Computed values

Crystal; System; Method; Remark; Result
H-covered Si(110); reaction SiCl2(g) + H* → SiHCl2* (insertion in a surface bond) at a surface Si atom, 1.25 nm² cell; transition-state theory on ωB97M-V//r2SCAN+rVV10 with a CCSD(T) cluster correction; not checked against measurements; "log10 of the rate of crossing the barrier in s⁻¹ (from the gas at 1 Torr, per free site, 400 °C) -1.8; log10 of the rate of crossing the barrier in s⁻¹ (from the gas at 1 Torr, per free site, 600 °C) -1.0; log10 of the rate of crossing the barrier in s⁻¹ (from the gas at 1 Torr, per free site, 800 °C) -0.5; log10 of the rate of crossing the barrier in s⁻¹ (from the gas at 1 Torr, per free site, 1000 °C) -0.1; log10 of the rate constant of crossing the barrier in s⁻¹ (from the adsorbed state, 400 °C) 6.9; log10 of the rate constant of crossing the barrier in s⁻¹ (from the adsorbed state, 600 °C) 8.1"
Si0.5Ge0.5(100)(2×1)-H with all dimer atoms singly H-terminated; reaction Si-H* + HfCl4 → Si-HfCl3* + HCl (ligand exchange on a hydrogen-ended surface), 1.22 nm² cell; transition-state theory on r2SCAN+rVV10; "not checked against measurements; one random arrangement of the alloy; the products lie above the transition state"; "log10 of the rate of crossing the barrier in s⁻¹ (from the gas at 1 Torr, per free site, 100 °C) -14.7; log10 of the rate of crossing the barrier in s⁻¹ (from the gas at 1 Torr, per free site, 200 °C) -11.2; log10 of the rate of crossing the barrier in s⁻¹ (from the gas at 1 Torr, per free site, 300 °C) -8.9; log10 of the rate of crossing the barrier in s⁻¹ (from the gas at 1 Torr, per free site, 400 °C) -7.2; log10 of the rate constant of crossing the barrier in s⁻¹ (from the adsorbed state, 100 °C) -8.7; log10 of the rate constant of crossing the barrier in s⁻¹ (from the adsorbed state, 200 °C) -4.0"
α-cristobalite SiO2(101) with 4.9 Si-CH3 per nm²; etch step (*O)3Si(CH3) + H2O(g) → (*O)2Si(CH3)(OH) + *OH (H2O breaking the Si-O back bond), 1.63 nm² cell; transition-state theory on HSE06-D3(BJ)//r2SCAN+rVV10 with a CCSD(T) cluster correction; "r2SCAN+rVV10 missed its lab check on barriers; a lower path may exist"; "log10 of the rate of crossing the barrier in s⁻¹ (from the gas at 1 Torr, per free site, 25 °C) -25.9; log10 of the rate of crossing the barrier in s⁻¹ (from the gas at 1 Torr, per free site, 250 °C) -14.1; log10 of the rate of crossing the barrier in s⁻¹ (from the gas at 1 Torr, per free site, 600 °C) -7.7; log10 of the rate constant of crossing the barrier in s⁻¹ (from the adsorbed state, 25 °C) -20.1; log10 of the rate constant of crossing the barrier in s⁻¹ (from the adsorbed state, 250 °C) -6.6"